Simulation summary

the reaction Co(iPr-dad)2(g) + Al(CH3CH(CH2)CH3)3(g) → CoAl(s) + 8 CH3CCH(g) + 4 HCN(g) + 23/2 H2(g) (iPr-dad: 1,4-diisopropyl-1,4-diazabutadiene) was studied in ωB97M-V with measured sublimation enthalpies and rev-vdW-DF2's formation energy of the solid (remark: this method missed its lab check), where its enthalpy change of the reaction at 298 K equals 23.21 eV.
Within transition-state theory on optB88-vdW//r2SCAN+rVV10, the reaction Ta(NMe2)5 → Ta(NMe2)4* + NMe2* (Ta(NMe2)5 = pentakis(dimethylamido)tantalum) at a full inhibitor layer of acetylacetone (enol) (bound by Hacac → C5H7O2* + ½ H2; 2.7 per nm²) on bare W(110) (1.48 nm² cell, gas at 10 Pa) (remark: not checked against measurements; from a constrained structure, not a true saddle; with estimated vibrations) is found to have an Arrhenius parameter Ea for the rate constant from the adsorbed state at 250 °C of 5.09 eV, a log k (base 10, k in s⁻¹) for the surface reaction from the adsorbed state at 250 °C of -39.5 and a log10 of the probability of reaction per gas-surface collision at 250 °C of -50.6.